At the PBE0-D3(BJ) level, the gas-phase reaction CH3CH2NH2 → C2H4 + NH3 shows a reaction enthalpy at 298 K of 75.5 kJ/mol and a reaction entropy at 298 K and 1 bar of 140 J/(mol K).
At the PBEsol on HSE06 geometries level, Cr on Ge's site in rutile GeO2 [P42/mnm] (charge 0, spin 1, about D2h symmetry, nucleus: Cr with 6 O at 1.89 to 1.90 Å, part of the defect and with the most spin) (remark: not checked against measurements) shows a quadrupole coupling eQVzz/h of ⁵³Cr of 35.3 MHz.
At the G₀W₀@r2SCAN + r2SCAN relaxation energies level, a C_{La} center in rhombohedral perovskite lanthanum aluminium oxide (remark: r2SCAN misplaces the host's 4f levels; a charge may not be stable; an unsure finite-size correction; the host's gap may be too narrow; not converged with the cell's size; not checked against measurements) shows a transition level above valence band (-2/-3) of 5.68 eV.
According to HSE06, a Na_{Al} center in alpha-aluminum(III) oxide [R-3c] (net magnetization 3 μB (q = +1), 2 μB (q = 0)) (remark: the spin is unsure) has a transition level above valence band (+1/0) of 0.82 eV and a transition level below conduction band (+1/0) of 7.30 eV.
At the CCSD(T)//ωB97X-D3(BJ) level, the gas-phase dissociative electron attachment e⁻ + La(NH2)(NMe2)2 → La(NH2)(NMe2) + NMe2⁻ (remark: not checked against measurements) shows a thermochemical threshold energy at 0 K of 2.97 eV.
According to PBEsol, substitutional Co on the Ru sublattice at the Σ7 (321)/[-111] STGB in CsCl-type RuAl (solute coverage of one atom per 1.00 nm²) (remark: not checked against measurements) has a segregation energy from a substitutional site in bulk RuAl (negative if bound) (most stable site) of -0.36 eV.
At the PBEsol level, carborundum [F-43m] (pulled along [100] under a steady isostatic pressure of 8 GPa, otherwise free to deform, stress and strain zeroed after pressurization) shows a true tensile stress (at 30% tensile strain) of 101.2 GPa, a true tensile stress (at 32.5% tensile strain) of 102.9 GPa, a true tensile stress (at 35% tensile strain) of 102.0 GPa and a true tensile stress (at 37.5% tensile strain) of 99.3 GPa.
At the r2SCAN ΔSCF on HSE06 geometries level, an O atom (bonded to 2 Si at 1.64 to 1.65 Å with an angle of 142°; 2.0 Å from the defect's centre; at the Si/SiO2 interface at the channel's upper face) at a Si dangling bond (backed by two Si and one O) with added F (charge 0; 0.2 Å into the amorphous SiO2 from the Si/SiO2 interface at the channel's upper face) in a stack of HfO2/SiO2/Si(001) structure with nitridation of the SiO2 layer (remark: atoms' shifts narrowly missed their lab check; one small model of the interface) shows a core-level O 1s binding-energy shift (relative to the mean line inside the amorphous SiO2 on the channel's upper face without the defect) of -0.66 eV.
According to ωB97M-V/SMD//B3LYP-D4 with 12 explicit outer waters, the aqueous half-reaction [TiF2(H2O)4]²⁺ + e⁻ ⇌ [TiF2(H2O)4]⁺ (remark: the method's mean absolute error on like measurements is 0.19 V) has a standard reduction potential vs SHE of 0.62 V.
At the r²SCAN level, a Si dangling bond (backed by three O) with B in place of the Si near the interface of SiO2 on Si(001) (model 2) (2.6 Å deep in a-SiO2, measured from interface 1) (remark: one site in one model; shallow levels aren't counted) shows a stable charge across the gap of Si of 0.00 e.
At the HISS level, a Si vacancy near the a-SiO2/a-InGaZnO4 heterojunction (1.8 Å deep in a-SiO2, measured from interface 1) (remark: one site in one model; includes a wider rearrangement of the stack; the same calculation in HSE06 missed its lab check) shows a transition level above valence band of amorphous InGaZnO4 (+2/+1) of 1.73 eV and a transition level above valence band of amorphous InGaZnO4 (+1/0) of 1.90 eV.
At the rev-vdW-DF2 level, subsurface interstitial F in stepped Rh(211) (1.4 fluorine atoms per nm², in the most stable of the sites lying up to 2.15 Å under the surface) (remark: a host atom moved far off its site) shows a largest displacement of a host atom of 1.46 Å and a strain energy of the host lattice of 1.93 eV.
According to PBEsol, the band of the Si-O stretch of OH bonded to Si (mixed with the bend of OH bonded to Si; motion of the slab's own bonds; the 2nd highest in wavenumber of 3 such; 3 modes per cell) at the reacting site after the step O-H* + SiPh(OMe)3 → O-SiPh(OMe)2* + MeOH on α-cristobalite SiO2(101) with a single-silanol density of 4.9 nm⁻² (supercell cross-section 1.6 nm²) (remark: not checked against measurements; another conformer than in r2SCAN+rVV10; the product may have lower forms; rough, from few k-points) has an infrared intensity (per cell, summed over both in-plane directions) of 310 km/mol.
According to one-shot HSE06 on r2SCAN+rVV10 orbitals and geometries, a polar o-phase (Pca21) Hf0.5Zr0.5O2 (101) film with 8 layers of metal ions and vacuum on both sides (polar axis c, Hf and Zr in alternating planes, -1.5% biaxial strain, 1 × (OH⁻ on the positive face and H⁺ on the negative face) per 36 Å² cell) (remark: not checked against measurements; the bare film is only metastable; sensitive to the arrangement of H) has a change in ionisation energy from the bare film (from the bulk band edge, mean of both faces) of -0.42 eV.
According to PBEsol ΔSCF on r2SCAN+rVV10 geometries, a Ta atom (in F4Ta; bonded to 4 F, and to 2 Si of the surface) of reacted TaF5 (split into F4Ta (on Si and Ti) and F (on Ti)) on bare C54-TiSi2(001) (coverage 0.64 per nm²) (remark: not checked against measurements; the thin slab distorts; the surface is metastable, as it has a lower form; other products may be lower; less sure for a transition metal in a compound) has a core-level Ta 4f7/2 binding-energy shift (relative to Ta bonded to 5 F in gaseous TaF5, after adding the adsorbate-free surface's work function) of -7.20 eV.
According to r2SCAN on r2SCAN+rVV10 geometries, a surface Si atom (bonded to 4 N, and to N of the adsorbate; 1.5 Å below the adsorbate-free surface's top heavy atom) beside intact adsorbed NH3 on amorphous Si3N4 with 4.3 F and 4.3 NH per nm² (coverage 0.86 per nm²) (remark: one small patch, and a learned potential made the glass; the surface is metastable, as it has a lower form) has a Bader charge of Si (ground state) of 3.07 e and a Bader charge of Si (with the core hole, counting its charge) of 2.89 e.
According to optB88-vdW on rev-vdW-DF2 geometries, an ordered monolayer of the sulfonic acid C4H10O3S (R-SO3H → RSO3* + ½ H2, R = butyl) on pristine TiN(100) (3.2 × 10¹⁴ molecules/cm², 2 per cell) (remark: this kind of calculation missed its lab check; such changes were mostly too negative; noisy by about 0.05 eV) has a change in work function on coating of 0.89 eV.
According to HSE06, the (Ga_{Zn} + V_{Zn}) complex in wurtzite zinc monoxide (net magnetization 2 μB (q = +1), 1 μB (q = 0)) (remark: the carrier changes its orbital on the way; such barriers missed their lab check, and real ones can be far lower) has a Marcus capture barrier (electron capture at charge +1) of 0.78 eV, a classical capture barrier from the configuration-coordinate curves (hole capture at charge 0) of 0.01 eV and a Marcus capture barrier (hole capture at charge 0) of 0.02 eV.
According to LAK on r2SCAN geometries, a Zn atom (bonded to 5 O; to 4 O without the defect; 3.30 Å from the defect) at interstitial H (charge +1; as a hydroxyl; nearest metals Ga at 2.4 Å, Zn at 2.5 Å, Ga at 3.0 Å, Ga at 3.1 Å and Ga at 3.2 Å) in amorphous Ga-Zn oxide (Ga:Zn = 5:1) (remark: such values missed their lab check; a learned potential made the glass) has a quadrupole coupling C_Q of ⁶⁷Zn of 23.1 MHz.
At the HSE06 level, the (Si_{Ga} + Zn_{Ga}) complex in beta-gallium sesquioxide (charge +1, spin 1/2, on the Ga site with 4 O at a mean 1.84 Å and the Ga site with 4 O at a mean 1.84 Å, about C1 symmetry, nucleus: O with 3 Ga at 1.87 to 2.01 Å, 2.4 Å from the atom with the most spin) shows a principal ¹⁷O hyperfine value (smallest in size) of -13.6 MHz, a principal ¹⁷O hyperfine value (middle in size) of -13.7 MHz, a principal ¹⁷O hyperfine value (largest in size) of -126 MHz and a core-polarization part of the isotropic ¹⁷O hyperfine coupling of 32.0 MHz.
At the binary-encounter-Bethe (BEB) theory on G0W0 levels//ωB97X-D3(BJ) level, gaseous Rh(MeCp)(CO)2 (name: dicarbonyl(methylcyclopentadienyl)rhodium) (remark: not checked against measurements) shows a peak total electron-impact ionization cross section of 27.1 Å² and an electron energy at the peak of the ionization cross section of 78 eV.
According to HSE06 at r2SCAN's lattice, a N_{O} center in cubic scandium sesquioxide (charge +2, C1 symmetry, local vibrational mode: the only one, mainly a stretch of O-N) (remark: its lab check passed, but had no case like this) has a harmonic wavenumber of 1120 cm-1.
According to HSE06, a Pt_{Mg} center in magnesium monoxide [Fm-3m] (charge 0, spin 1, about Oh symmetry, nucleus: Pt with 6 O at 2.23 Å, part of the defect and with the most spin) (remark: transition-metal guests' couplings missed their lab check; the orbital term is left out, and may be large) has an axial ¹⁹⁵Pt hyperfine coupling b (A∥ = a + 2b) of 0.00 MHz.
According to r2SCAN+rVV10//rev-vdW-DF2, AlI3 adsorbed on the mixed aluminum/iridium-terminated (110) face of IrAl already covered with 9.8 fluorine atoms per square nanometer (cell cross-section 1.02 nm^2) (remark: the same calculation in rev-vdW-DF2 missed its lab check on clean surfaces; the surface itself rearranges; the layer rearranges into a higher form than its reference, and a lower one may exist; an adsorbate has partly split; it may split as it lands; a ligand has nearly left the adsorbed molecule; the layer has a lower arrangement that the search missed; the search may have missed a lower arrangement of the layer; may include a further rebuilding of the surface) has an adsorption energy (negative if bound) of -3.98 eV.